First-principles data

Within DD-PBE0 on HSE06 geometries, Hg substituting for Ga in β-gallia in #12 (charge 0, spin 1/2, on the Ga site with 6 O at a mean 2.00 Å, about C1 symmetry) is found to have a combined contribution of all gallium atoms to the net spin magnetisation of 0.00 electrons, a combined contribution of all mercury atoms to the net spin magnetisation of 0.26 electrons and a combined contribution of all oxygen atoms to the net spin magnetisation of 0.74 electrons.